Calculated properties

formula  symmetry  method  volume [Å³/atom]
MnTlLiBr6  P312, no. 149  r2SCAN+U+rVV10  26.7
SrCa2Si6  C2/m  DFT (r2SCAN)  22.1